Computed values

rhombohedral SnSb2Te4 (0001) grown on monoclinic Ta2O5 (100) | r2SCAN+rVV10 with HSE06 band edges | VBM of SnSb2Te4 relative to Ta2O5 4.17 eV | CBM of SnSb2Te4 relative to Ta2O5 -0.30 eV
O incorporated on the N sublattice at the AlN-on-GaN(0001) interface, 2D concentration of 2.85×10¹⁴ atoms per cm² | HSE06 | E_rel (N site, GaN interior, main interface site = 0) -0.12 eV | relative energy for N-site substitution in the fourth GaN atomic layer (main interface site = 0) 0.00 eV | energy at the N site in the second atomic layer of GaN relative to the main interface site 0.09 eV | E_rel (N site, AlN interior, main interface site = 0) 0.43 eV
cubic Li2Se (110) on a hexagonal InGaO3 (11-20) substrate | r2SCAN+rVV10 | separation work 1.21 J m-2 | smallest cross-interface atomic separation 1.79 Å | interface dipole potential 0.07 eV
rhombohedral AlF3 (01-12) on an orthorhombic GeSe (100) substrate | r2SCAN+rVV10 | separation work 0.20 J m-2 | smallest cross-interface atomic separation 2.83 Å | interface dipole potential -0.10 eV
chalcopyrite MgGeP2 (101) grown on tetragonal AgAlSe2 (101), lattice match 4 | r2SCAN+rVV10 with HSE06 band edges (remark: this method missed its lab check) | VBM of MgGeP2 relative to AgAlSe2 0.05 eV | CBM of MgGeP2 relative to AgAlSe2 -0.18 eV
trigonal HfS2 (0001) grown on trigonal Pr2O2Se (0001) | r2SCAN+rVV10 with HSE06 band edges (remark: 4f levels left out) | VBM of HfS2 relative to Pr2O2Se -1.06 eV | CBM of HfS2 relative to Pr2O2Se -2.22 eV
P21/c La2SiO5(100) on Cmcm La3TaO7(110) | r2SCAN+rVV10 | separation work 1.94 J m-2 | smallest cross-interface atomic separation 2.30 Å | interface dipole potential 0.89 eV
cubic CeO2 (110) on an orthorhombic Sr2PdO3 (001) substrate | r2SCAN+rVV10 | separation work 1.80 J m-2 | smallest cross-interface atomic separation 2.34 Å | interface dipole potential 1.24 eV
Pd3Pb on GaN(0001) | r2SCAN with HSE06 band edges (remark: this method failed its lab check) | n-SBH 1.19 eV | p-SBH 1.96 eV
orthorhombic Y3GaO6 (110) covered by CsCl-type TbMg (100) | r2SCAN+rVV10 with HSE06 band edges (remark: this method failed a lab check: a barrier's change between two metals on one substrate; 4f levels left out) | n-SBH 1.21 eV | p-SBH 4.23 eV
Si (110)/MgIr2 interface | r2SCAN with HSE06 band edges (remark: this method failed its lab check) | n-SBH 0.65 eV | p-SBH 0.47 eV
P31c Si3N4(10-10) on Fm-3m AgBr(110) | r2SCAN+rVV10 with HSE06 band edges | VBM of Si3N4 relative to AgBr -0.99 eV | CBM of Si3N4 relative to AgBr 3.21 eV
Pt3Nb on an amorphous SiO2 substrate | r2SCAN with HSE06 band edges (remark: a learned potential made the glass; doubtful) | p-SBH 4.505 eV
P63/mcm Hf5Al3N(0001) on P63/mmc Mo2GaC(0001) | r2SCAN+rVV10 | separation work 5.04 J m-2 | smallest cross-interface atomic separation 2.65 Å | contact potential difference Φ(Hf5Al3N) − Φ(Mo2GaC) -0.19 eV
cubic C (111) covered by trigonal SiTe2 (0001) | r2SCAN+rVV10 with HSE06 band edges (remark: this method failed a lab check: a barrier's change between two metals on one substrate) | n-SBH 3.54 eV | p-SBH 1.76 eV
cubic CdTe (110) grown on orthorhombic LaInO3 (100) | r2SCAN+rVV10 with HSE06 band edges | VBM of CdTe relative to LaInO3 1.99 eV | CBM of CdTe relative to LaInO3 -1.07 eV